Simulation summary

| Crystal | System | Functional | Remark | Barrier to permeation (highest point of the easiest path through the glass, relative to the free gas) [eV] | Barrier to diffusion (highest point of the easiest path through the glass, relative to the lowest site) [eV] |
|---|---|---|---|---|---|
| amorphous SiC:H dielectric whose H atomic fraction is 42% (represented by Si40C44H60) | one Xe atom, in one cell's bottleneck window, ringed by 14 silicon and 11 carbon atoms, centered 1.14 Å from the nearest atom of the unperturbed matrix, closest approach 2.35 Å between xenon and hydrogen | rev-vdW-DF2 on r²SCAN+rVV10 geometries | not checked against measurements; the glass is a bond-switching model | 4.31 | 3.07 |
| a-Al2SiO5 | one He atom, in the ring of 3 Al, 3 Si and 6 O forming one cell's limiting constriction, whose centre lies 1.84 Å from the nearest atom of the undistorted network, shortest contact 2.15 Å for He···O | rev-vdW-DF2 on r²SCAN+rVV10 geometries | not checked against measurements; a learned potential made the glass | 0.91 | 0.97 |
| p-OSG (SiCOH) with 2 CH3 per 3 Si (cell composition Si27C18O45H54) | one Cl2 molecule, in the limiting constriction of one cell, whose centre lies 2.77 Å from the nearest atom of the undistorted network, shortest contact 2.62 Å for Cl···H | rev-vdW-DF2 on r²SCAN+rVV10 geometries | not checked against measurements; the glass is a bond-switching model; for the intact gas, which may also react with the glass; a lower path may be missing; the top is approximate, as no saddle converged | -0.24 | 0.21 |
| a-HfSiO4 | one Kr atom, in the ring of 2 Hf, 5 Si and 7 O forming one cell's limiting constriction, whose centre lies 2.26 Å from the nearest atom of the undistorted network, shortest contact 2.74 Å for Kr···O | rev-vdW-DF2 on r²SCAN+rVV10 geometries | not checked against measurements; a learned potential made the glass | 1.87 | 2.18 |